Q: What does SevenNet-0 (machine-learned potential) give for monoclinic CuAgLiSe2 (space group No. 12)?
A: The formation energy is -0.3 eV per atom.

Task: estimate the PBEsol result for hexagonal Sc2O2S (space group No. 194) (uniaxially strained by +1.5% along [1-100], zero transverse strain).
Answer: calculated smallest direct gap 2.604 eV